DFT results

Within r²SCAN+rVV10, C15H14N2OS2 [#2] is found to have a heat of formation of -0.08 eV/atom.
Within r2SCAN meta-GGA, Chevrel-phase DyMo6Se8 is found to have a plasma frequency of 1.24 eV, a root-mean-square Fermi velocity of 1.52 ×10⁵ m/s, a ρλ of 51.6 ×10⁻¹⁶ Ω m², a lowest plasma frequency ωp of 0.86 eV, a highest plasma frequency ωp in any direction of 1.77 eV and a resistivity–mean free path product along the best axis of 25.7 ×10⁻¹⁶ Ω m².
Within HSE06 hybrid DFT, La3C3Cl2 [P21/c] is found to have a calculated band gap Eg of 0.00 eV.
La2NbIr4Si3 [#115] was studied in r2SCAN meta-GGA, where its La 5d contribution to N(EF) in states per eV per La atom equals 0.81, its La 4f contribution to N(EF) in states per eV per La atom equals 0.11, its Nb 4d contribution to N(EF) in states per eV per Nb atom equals 1.85, its Ir 5d contribution to N(EF) in states per eV per Ir atom equals 0.37 and its Si 3p contribution to N(EF) in states per eV per Si atom equals 0.30.
Sr2LuSbO6 [#12] was studied in r²SCAN shifted to the HSE06 gap, where its static refractive index n(0) equals 1.89, its electronic contribution to the dielectric constant equals 3.57, its 589 nm refractive index equals 1.92, its long-wavelength Δn equals 0.017, its optical anisotropy Δn (589 nm) equals 0.017 and its Abbe number equals 48.
LiCd2InSe4 [Cm] was studied in r²SCAN+rVV10, where its main component Vzz of the EFG tensor at Li equals 0.069 ×10²¹ V/m², its asymmetry parameter of the electric field gradient at Li equals 0.12, its Li quadrupolar coupling magnitude equals 0.067 MHz, its highest ν_NQR(Li) equals 0.034 MHz, its main component Vzz of the EFG tensor at In equals -7.39 ×10²¹ V/m² and its asymmetry parameter of the electric field gradient at In equals 0.09.
Within r²SCAN+rVV10 shifted to the HSE06 gap, Li3YBr6 [C2] is found to have a static refractive index n(0) of 1.84, an electronic contribution to the dielectric constant of 3.40, a 589 nm refractive index of 1.88, a long-wavelength Δn of 0.017, an optical anisotropy Δn (589 nm) of 0.018 and an Abbe number of 33.
CaRhGe [#14] was studied in r2SCAN meta-GGA, where its unscreened Drude ħω_p equals 2.49 eV, its lowest principal unscreened plasma frequency equals 1.82 eV, its lowest plasmon frequency equals 13.80 eV, its plasmonic figure of merit −ε′/ε″ at 633 nm equals 0.02, its αs (opaque sample) equals 47 % and its fraction of daylight transmitted by a 10-nm-thick film equals 32 %.